[r²SCAN+U] Li2NpCl6 in P42/mnm: average QTAIM charge of Li = 0.92 e, average QTAIM charge of Np = 2.38 e, average QTAIM charge of Cl = -0.70 e